Simulation summary

With r2SCAN meta-GGA, we obtain for InLaN$_2$ (space group R$\bar{3}$m) a formation energy from the elements of -0.71 eV/atom. Calculations on Cu$_8$As$_{15}$TeO$_{48}$ (space group C2) with r2SCAN meta-GGA yield a formation energy from the elements of -1.14 eV/atom. With r²SCAN+rVV10, we obtain for PdSrS$_2$ (space group I4$_1$/amd) a formation energy from the elements of -1.39 eV/atom. Calculations on Sc$_7$O$_8$ (space group Fm$\bar{3}$m) with r2SCAN meta-GGA yield a formation energy from the elements of -3.35 eV/atom. With r2SCAN meta-GGA, we obtain for RbLaRu4As4 (space group P4/mmm) a formation energy from the elements of -0.68 eV/atom. With r2SCAN meta-GGA, we obtain for inverse perovskite InLa$_3$N a formation energy from the elements of -1.04 eV/atom. With r2SCAN meta-GGA, we obtain for Pd$_4$Ba$_4$H (space group Pmm2) (no spin) a formation energy from the elements of -0.50 eV/atom. With HSE06 hybrid DFT, we obtain for Mo$_{16}$RuMg$_7$O$_{56}$ (space group P1) a formation energy from the elements of -2.10 eV/atom. With r²SCAN+rVV10, we obtain for WSnTiO$_7$ (space group P2$_1$/c) a formation energy from the elements of -2.48 eV/atom. With PBE0, we obtain for orthorhombic AlLuO$_3$ a formation energy from the elements of -3.45 eV/atom. With r2SCAN meta-GGA, we obtain for Gd$_3$O(CO$_3$)$_3$(OH) (space group C2) a formation energy from the elements of -2.46 eV/atom. With r²SCAN+rVV10, we obtain for PaLi$_2$Br$_6$ (space group Pnnm) a formation energy from the elements of -1.71 eV/atom. Calculations on Be$_2$GeSiP$_4$ (space group I$\bar{4}$) with r2SCAN meta-GGA yield a formation energy from the elements of -0.40 eV/atom. With r2SCAN meta-GGA, we obtain for Sc4Hf3ZrFe16 (space group Cmm2) a formation energy from the elements of -0.22 eV/atom. Calculations on KLiAu (space group P4/nmm) with GGA-PBEsol yield a formation energy from the elements of -0.22 eV/atom. With r²SCANh, we obtain for Ta$_3$AgLu$_{12}$O$_{28}$ (space group P2) a formation energy from the elements of -3.39 eV/atom. With r²SCAN+rVV10, we obtain for PtLiK$_2$F$_5$ (space group P4/mmm) a formation energy from the elements of -2.51 eV/atom. With HSE06+D3, we obtain for zinc-blende BeSe (space group F-43m) a formation energy from the elements of -0.93 eV/atom. Calculations on Ba14RhAg13Sb13H (space group P-6) with HSEsol yield a formation energy from the elements of -0.84 eV/atom. With r²SCAN+rVV10, we obtain for Zn$_3$CdO$_4$ (space group Cm) a formation energy from the elements of -1.54 eV/atom. With r2SCAN meta-GGA, we obtain for Ru$_2$Fe$_2$ZrHfSi$_2$ (space group P$\bar{4}$m2) a formation energy from the elements of -0.52 eV/atom. Calculations on AlIn$_3$As$_4$ (space group P$\bar{4}$3m) with r²SCAN+rVV10 yield a formation energy from the elements of -0.41 eV/atom. With r2SCAN meta-GGA, we obtain for SO$_2$ (space group Aea2) a formation energy from the elements of -1.04 eV/atom. With HSE06 hybrid DFT, we obtain for zinc-blende GeSi a formation energy from the elements of 0.02 eV/atom. With HSE06 hybrid DFT, we obtain for Al$_2$Si$_2$O$_7$ (space group C2/m) a formation energy from the elements of -2.94 eV/atom. As measured, Al2Si2O7 (phase not stated) has a formation enthalpy of -767.5 kcal/mol (298 K). Calculations on W$_2$SnHfY$_2$O$_{12}$ (space group P2) with r2SCAN meta-GGA yield a formation energy from the elements of -2.90 eV/atom. With r²SCAN+rVV10, we obtain for Ta$_2$Hf$_4$CsTe$_2$Se$_2$ (space group P$\bar{4}$m2) a formation energy from the elements of -0.86 eV/atom. With r2SCAN meta-GGA, we obtain for Be$_2$Ir$_3$Si (space group P$\bar{3}$m1) a formation energy from the elements of -0.75 eV/atom. Calculations on Lu3Y3MoSb2 (space group P-62m) with r2SCAN meta-GGA yield a formation energy from the elements of -0.66 eV/atom. Calculations on OsMoB$_4$ (space group P$\bar{6}$m2) with r2SCAN meta-GGA yield a formation energy from the elements of -0.31 eV/atom. Calculations on W$_2$V$_2$O$_{11}$ (space group P$\bar{1}$) with r²SCAN+D4 yield a formation energy from the elements of -2.38 eV/atom. Calculations on Al$_2$CuCsTe$_4$ (space group Ima2) with r²SCAN+rVV10 yield a formation energy from the elements of -0.65 eV/atom.